{"compound": "MgZn2Rh3O8", "space_group": "R-3m", "method": "DFT-r2SCAN", "mean Mg Bader volume [Å3]": 4.4, "mean Zn Bader volume [Å3]": 11.0, "mean Rh Bader volume [Å3]": 11.4, "mean O Bader volume [Å3]": 11.4}